scandium indium oxide Sc₇InO₁₂ (#6) by r²SCAN => mean electronic relative permittivity 5.082, long-wavelength refractive index (mean over directions) 2.254
La₂Zn₂AsSbO₂ (#99), (001) in-plane biaxial strain of +0.8% by r²SCAN => lowest optical phonon at the zone centre (negative if imaginary) 54.61 cm⁻¹
Ba₃As₂O₈ (#166) by DD-r2SCANH+SOC => theoretical smallest direct gap 8.202 eV
Ag₂CuSiTe₄ (#121), ε_[001] = +2%, uniaxial by PET-OMAD-S (machine-learned potential) => lowest optical phonon at the zone centre (negative if imaginary) 42.27 cm⁻¹
Sr2CuZn (R3m), +1.2% uniaxial strain along [11-20] by r²SCAN => lowest optical phonon at the zone centre (negative if imaginary) 63.41 cm⁻¹
InGaAlN3 (Cm) by HSE06 => formation energy -0.6 eV/atom
Hf-Zr-V-Sn compound HfZrV₂Sn₂ (#63) by vdW-DF3-opt2 => density of states within about 0.4 eV of the Fermi level 0.739 states/eV per atom
B₂S₂Te₉ (#5) by r2SCAN+D3(BJ) => density of states within about 0.4 eV of the Fermi level 0.445 states/eV per atom
lanthanum rhodium arsenide LaRhAs (#109) by SCAN+rVV10 => formation energy -1.3 eV/atom
calcium indium vanadium fluoride CaInVF₆ (#149) by PET-OMat-S (machine-learned potential) => bulk modulus 27 GPa
silver manganese selenide AgMnSe₂ (#122) by MACE-MPA-0 (machine-learned potential) (remark: not the ground state) => lowest optical phonon at the zone centre (negative if imaginary) 35.59 cm⁻¹
W-Fe compound W₃Fe₅ (#123), under an applied pressure of 4.5 GPa by PBEsol+SOC => density of states within about 0.2 eV of the Fermi level 0.802 states/eV per atom, largest spin moment on one atom 2.037 μB, largest orbital moment on one atom, in size 0.096 μB
Au2GeSb (R3m) by WC => density of states within about 0.2 eV of the Fermi level 0.447 states/eV per atom, mean Fermi velocity 8.789 10⁵ m/s
Mg₃HgS₂Se₂ (#25) by r²SCAN => volume 25 Å³/atom
Ta-Cr-Ru compound Ta₂CrRu (#225) by r²SCAN => lattice constant a 6.237 Å, density 14.10 g/cm³, mean distance to the nearest neighbour 2.700 Å
In₃GaN₃Sb (#160) by MACE-MPA-0 (machine-learned potential) => volume 19 Å³/atom